{"compound": "cadmium impurity at the CSL Σ5 (210)[001] symmetric tilt boundary in fcc aluminum", "system": "one solute per 0.89 nm² of GB, occupying the most loosely packed Al site", "method": "r2SCAN", "remark": "this method missed its lab check", "ΔE_seg (bulk Al substitutional reference, negative = exothermic segregation) [eV]": -0.54}